ilmenite-type CoMnO3 | AM05+SOC | DOS within ~0.2 eV of E_F: 0.616 states/eV per atom | largest atomic spin magnetic moment: 2.650 Bohr magnetons | maximum absolute site-resolved orbital moment m_orb: 0.128 Bohr magnetons
Zr2Mg (I4/mmm), using the Zr2Cd cell parameters | HSE | DOS within ~0.2 eV of E_F: 0.562 states/eV per atom | mean Fermi speed: 3.859 10⁵ m/s
NbMoSi4 (C2/m), at 6 gigapascals | MS0 | DOS within ~0.2 eV of E_F: 0.263 states/eV per atom
Ba2Sb (Fm-3m) | HSEsol | DOS within ~0.2 eV of E_F: 0.507 states/eV per atom | mean Fermi speed: 5.054 10⁵ m/s
CaCoSn (P4/nmm) | r²SCAN | DOS within ~0.2 eV of E_F: 0.551 states/eV per atom | spin polarization P close to the Fermi level: -13.19 % | largest atomic spin magnetic moment: 1.684 Bohr magnetons
half-Heusler MgPtSb, under biaxial strain of +1% in the (110) plane | HSE | DOS within ~0.2 eV of E_F: 0.349 states/eV per atom | mean Fermi speed: 9.405 10⁵ m/s | ΔE vs. the undeformed cell: 1.806 meV atom⁻¹ | mean in-plane normal stress in the tension-positive convention: 1.548 GPa
rutile CrO2 (P42/mnm) | r2SCAN+SOC (remark: not the ground state) | DOS within ~0.2 eV of E_F: 0.418 states/eV per atom | largest atomic spin magnetic moment: 2.026 Bohr magnetons | maximum absolute site-resolved orbital moment m_orb: 0.029 Bohr magnetons
Zr2Ga (P6_3/mmc) | r²SCAN | DOS within ~0.2 eV of E_F: 0.886 states/eV per atom | direction-averaged Drude plasma frequency: 4.139 eV | ω_p (basal plane): 3.340 eV | unscreened plasma frequency along c: 5.393 eV | mean ρ_0 × λ over crystal directions: 11.58 10⁻¹⁶ Ω m² | ab-plane ρ × λ: 17.08 10⁻¹⁶ Ω m²
CuZn2WAs4 (I-42m) | r²SCAN | DOS within ~0.2 eV of E_F: 0.498 states/eV per atom
TaTiMoRh (P4mm) | SCAN | DOS within ~0.2 eV of E_F: 0.466 states/eV per atom | mean Fermi speed: 3.303 10⁵ m/s
fluorite-type PbO2 | LDA | DOS within ~0.2 eV of E_F: 0.246 states/eV per atom | mean Fermi speed: 2.225 10⁵ m/s | total-energy difference E − E_Pnnm: 69.19 meV atom⁻¹
Sr2NbO4 (I4/mmm), +2% strain applied along the [110] axis | HSE | DOS within ~0.2 eV of E_F: 0.280 states/eV per atom | ΔE vs. the undeformed cell: 2.058 meV atom⁻¹ | σ_uniaxial (tensile > 0): 2.299 GPa